DFT results

La2TiVO6 [P4/mmm]; MACE-MPA-0 (machine-learned potential); lowest zone-center optical phonon frequency (negative if imaginary): -74.90 cm-1
Zn4CdS4Se [R3m]; mBJ; hole conductivity effective mass (directional harmonic mean): 0.561 m₀